DFT results

When MnS2 [R-3m, no. 166] is calculated with r²SCAN+rVV10, the magnetic moment is 1.0 Bohr magnetons per atom.
When LaPdMnGe2 [I-4m2, no. 119] (up-up-down magnetic order) is calculated with DFT-r2SCAN, the magnetic moment is 0.3 Bohr magnetons per atom.
We ran DFT-r2SCAN on Mo2IrO6 [P-3m1, no. 164] (pressure: 7.5 GPa) (remark: not the ground state) and found that its magnetic moment is 0.4 Bohr magnetons per atom.
We ran HSE12s on MnRu2Ga [R-3m, no. 166] (+1.5% biaxial strain in (10-10), no Poisson relaxation) and found that its magnetic moment is 0.0 Bohr magnetons per atom.